Calculated properties

- Y6P3SeS2 (space group C2/m, monoclinic): r2SCAN density of states at the Fermi level 0.32 per eV per atom
- SrNi(PO4)2 (space group C2/m, monoclinic): r2SCAN+U absolute value of the nuclear quadrupole coupling constant of nickel 3.93 MHz, highest zero-field quadrupole resonance frequency of the Ni nuclei 2.17 MHz, Vzz at the P nucleus -2.49 ×10²¹ V/m², P-site field-gradient asymmetry parameter 0.23
- CaLaRhPd (space group Amm2, orthorhombic): r2SCAN absolute value of the nuclear quadrupole coupling constant of lanthanum 9.98 MHz, highest zero-field quadrupole resonance frequency of the La nuclei 2.13 MHz, Vzz at the Rh nucleus -6.95 ×10²¹ V/m², Rh-site field-gradient asymmetry parameter 0.82, Vzz at the Pd nucleus -6.47 ×10²¹ V/m², Pd-site field-gradient asymmetry parameter 0.97
- Ti3CoAl3Si2 (space group P-62m, hexagonal): r2SCAN local magnetic moment on Ti 0.45 Bohr magnetons, local magnetic moment on Co 0.60 Bohr magnetons, local magnetic moment on Si -0.03 Bohr magnetons
- YPd4Sn (space group Pbam), 119Sn Mössbauer spectrum: r2SCAN Sn isomer shift relative to CaSnO3 or SnO2 1.52 mm/s, tin quadrupole splitting Δ -1.39 mm/s, Vzz at the Sn nucleus 15.3 ×10²¹ V/m², Sn-site field-gradient asymmetry parameter 0.80
- CeGaO3 (space group Pnma, orthorhombic): r2SCAN+U electron m* (∥ a) 24 m₀
- Fe2OBr2 (space group Fddd, orthorhombic): r2SCAN+U energy separation to the next valence band of the same spin 0.00 eV
- MoGe (space group P213, cubic): r2SCAN bulk elastic modulus 201 GPa